Simulation summary

optB88-vdW gives zinc oxide [Pbca] (remark: doubtful: it includes the strain energy of another functional's geometry) an energy of formation of -1.64 eV/atom. In experiments on ZnO (wurtzite, P63mc), the formation enthalpy is -350 kJ/mol (300 K).